α-cristobalite SiO2(101) surface with 4.9 single silanol groups/nm², reaction O-SiCl3* + H2O2 → O-SiCl2(OOH)* + HCl (co-reactant's ligand exchange; following O-H* + SiCl4 → O-SiCl3* + HCl; the grafted Si is bonded to one O of the surface), 1.63 nm² supercell by r²SCAN+rVV10 (remark: charges from the smooth valence density) → net Bader charge of the reacting Si at the TS 3.02 e, net Bader charge of the reacting Cl at the TS -0.69 e